At the r²SCAN level, cubic thallium technetium oxide TlTcO3 (Pm-3m) shows a magnetization M of 0.00 μB/atom. According to r2SCAN+rVV10, monoclinic tantalum palladium sulfide Ta2PdS6 (C2/m) has a magnetization M of 0.00 μB/atom.